According to MACE-MPA-0 (machine-learned potential), a (101)-oriented tetragonal diiron boride surface (6.4 Å thick film) has a surface energy per unit area of 2.75 J/m2.

At the PBEsol level, a (0001) slab of rhombohedral gallium (Ga) (#166) (12.3 Å thick film) shows a surface energy per unit area of 0.78 J/m2. Measurements on Ga (Cmce) find a mean surface energy of 0.77 J/m² (293 K).

At the r2SCAN+rVV10 level, the (110) surface of VNbO4 (I41md) (4.7 Å film) (remark: doubtful: it includes the strain energy of another functional's geometry) shows a surface energy per unit area of 1.30 J/m2.

According to PBE+D3(BJ), a (111) slab of vacancy-ordered double perovskite cesium hexachloroplumbate(IV) (12.5 Å thick film) (remark: doubtful: it includes the strain energy of another functional's geometry) has a surface energy per unit area of 0.14 J/m2.

According to PET-OMAD-S (machine-learned potential), a (100) slab of tetragonal Na₂CdSnTe₄ (sodium cadmium tin telluride) (#121) (4.1 Å thick film) has a surface energy per unit area of 0.17 J/m2.

According to PBE, the (100) surface of Sc3Al2N5 (C2/m) (4.4 Å film) (remark: doubtful: it includes the strain energy of another functional's geometry) has a surface energy per unit area of 3.43 J/m2.

At the r2SCAN level, a (111)-oriented fluorite-type platinum dialuminide surface (#225) (13.6 Å thick film) (remark: doubtful: it includes the strain energy of another functional's geometry) shows a surface energy per unit area of 1.29 J/m2.

According to r2SCAN, a (112̄0)-oriented rhombohedral Pb₂SSe surface (#166) (8.5 Å thick film) (remark: doubtful: it includes the strain energy of another functional's geometry) has a surface energy per unit area of 0.32 J/m2.

At the PBE level, a (112̄0)-oriented rhombohedral Mg₂PBr surface (#160) (16.9 Å thick film) shows a surface energy per unit area of 0.34 J/m2.

According to PET-MAD-S 1.6 (machine-learned potential), a (0001) slab of rhombohedral InAlTe₃ (indium aluminum telluride) (#148) (13.0 Å thick film) has a surface energy per unit area of 0.01 J/m2.

According to BLYP+D3(BJ), a (110)-oriented sphalerite-type cadmium selenide surface (12.9 Å thick film) has a surface energy per unit area of 0.61 J/m2.

According to MACE-MPA-0 (machine-learned potential), a (100)-oriented orthorhombic GeSc₂SeTe₃ surface (#44) (8.6 Å thick film) has a surface energy per unit area of 0.19 J/m2.